Computed values

According to DFT (r2SCAN), PbSrZrSnO6 (F-43m) (remark: doubtful) has an electron effective mass of 0.40 electron masses. According to DFT (PBEsol), rhombohedral Al3LuO6 (R3, No. 146) has an electron effective mass of 0.39 electron masses. At the PBE+D3(BJ) level, trigonal Sn3S4Se2 (P-3m1, No. 164) shows an electron effective mass of 0.35 electron masses. According to MS2, wurtzite aluminium nitride (biaxially strained by -1% in the (10-10) plane) has an electron effective mass of 0.29 electron masses. According to DFT-LDA, orthorhombic diantimony tritelluride (Pnma, No. 62) (biaxially strained by +2% in the (100) plane) (remark: doubtful) has an electron effective mass of 0.10 electron masses. According to PBE+D3, ilmenite sodium metabismuthate has an electron effective mass of 0.35 electron masses. According to TPSS, monoclinic LiO3Cl (P2_1/m, No. 11) has an electron effective mass of 3.60 electron masses. According to DFT-LDA, monoclinic Sn3PbO4 (Cm, No. 8) (at 0.5 GPa) has an electron effective mass of 0.26 electron masses. At the r²SCAN+D3(BJ) level, triclinic Al2Ge4O11 (P-1, No. 2) (uniaxial strain ∥ [010]: +0.5%) shows an electron effective mass of 0.44 electron masses. According to SCAN, rhombohedral ordered Ga0.6Al0.4P0.6As0.4 (R3m, No. 160) has an electron effective mass of 0.36 electron masses. At the DFT (PBE) level, La4N3F3 (P2/m) (-1.5% biaxial strain in the (001) plane) shows an electron effective mass of 0.64 electron masses. According to PW91, trigonal ordered Mg0.5Cd0.25Zn0.25S (P3m1, No. 156) has an electron effective mass of 0.21 electron masses.